DFT results

HSEsol run on hexagonal HgS (space group No. 186) finished: calculated minimum direct energy gap = 0.343 eV [experiment: HgS (α (cinnabar, hexagonal), P3121): band gap 2.0 eV]
DFT (PBEsol) run on Sc7AlN8 (space group C2/m), -2.4% uniaxial strain along [100] finished: volume per atom = 11 Å³ per atom
DFT (PBE) run on rhombohedral SnSiO4 (space group No. 166) finished: effective mass of electrons = 0.53 m0
DFT (PBEsol) run on BaSrTi2O6 (space group Pmm2), -1% biaxial strain in the (100) plane (remark: doubtful: the cell's symmetry or starting geometry may have kept it from a lower structure) finished: volume per atom = 12 Å³ per atom
PET-MAD-S 1.6+D3(BJ) (machine-learned potential) run on trigonal MoW2S6 (space group No. 156), under biaxial strain of +3% in the (0001) plane, other dimensions fixed finished: E(ε) − E(0) = 31.09 meV per atom, average in-plane normal stress (+ tensile, − compressive) = 8.740 GPa
r2SCAN meta-GGA run on Ba3SnTi2O9 (space group P4/mmm), at 15 GPa finished: volume per atom = 12 Å³ per atom
MACE-MPA-0 (machine-learned potential) run on orthorhombic TiWSi (space group No. 63) finished: ΔHf = -0.2 eV atom⁻¹
DFT (PBEsol) run on La2BiSb3 (space group Aem2), -3% biaxial strain in the (001) plane, other dimensions held finished: average in-plane normal stress (+ tensile, − compressive) = -4.730 GPa
DFT (PBE) run on zinc blende GaP (space group No. 216), under an applied pressure of 4 GPa finished: unit-cell parameter a = 5.417 Å, mass density = 4.207 g/cm3, mean nearest-neighbour distance = 2.346 Å [experiment: GaP (cubic -43m, F-43m) at ambient pressure: density 4130 kg/m³; GaP (zincblende, F-43m) at ambient pressure: a = 5.45 Å (table headed low temperature)]
DFT-LDA run on orthorhombic NiSi (space group No. 65) finished: D(E) averaged from about 0.4 eV below to about 0.4 eV above EF = 0.344 states/eV per atom
PET-OMAD-S (machine-learned potential) run on YNbSi2 (space group Pmc21) finished: volume per atom = 18 Å³ per atom
DFT (PBE) run on orthorhombic NiPdPtFe (space group No. 47), under uniaxial strain of -1% in the [001] direction finished: unit-cell parameter a = 3.697 Å, b-axis length = 3.860 Å, unit-cell parameter c = 3.827 Å, mass density = 12.65 g/cm3, mean nearest-neighbour distance = 2.661 Å, distance from palladium to the closest atom in its first coordination shell = 2.661 Å